When NbLaPb2S3O3 (space group Pmm2, orthorhombic) is calculated with MS2 (remark: doubtful: it includes the strain energy of another functional's geometry), the energy of mixing from Pb2LaNbO6 and Pb2LaNbS6 in the Pmm2 structure is -35.61 meV/atom.